DFT-HSE06 run on CuAu-ordered GaAlAs₂, Pt_Ga center, chemically ordered alloy finished: dNN(Pt–As) at q = -2 = 2.44 Å, displacement of Pt from the lattice site in charge state -2 = 0.08 Å